Calculated properties

crystal & case & functional & remark & log10(ν / s⁻¹) of the reaction out of the adsorbed state at 400 °C & common logarithm of the forward reaction rate coefficient (per second, from the adsorbed state) at 400 °C \\
\hline
bare Mo(110) surface & reaction MoCl5 → MoCl4* + Cl* at a full inhibitor layer of CF3C2H4SH (bound by CF3C2H4SH → C3H4SF3* + ½ H2; 5.9 per nm²), 1.54 nm² cell, gas at 10 Pa & transition-state theory on r2SCAN+rVV10 & not checked against measurements; from a constrained structure, not a true saddle; the top may be a constrained point on the way into the layer; with estimated vibrations & 12.2 & -24.4 \\